DFT results

compound  case  method  remark  energy relative to the start at s = 0.07 Å [meV per 8-atom cell]  energy relative to the start at s = 0.13 Å [meV per 8-atom cell]  energy relative to the start at s = 0.21 Å [meV per 8-atom cell]  energy relative to the start at s = 0.3 Å [meV per 8-atom cell]  energy relative to the start at s = 0.4 Å [meV per 8-atom cell]
monolayer NbOBr2 in the NbOI2 structure  at +2% strain along the metal-oxygen chain axis with the other axis held, uniform polarization reversal at fixed lattice, s is the path length over all atoms  r²SCAN+rVV10  not checked against measurements  5.9  38.5  76.1  34.4  15.9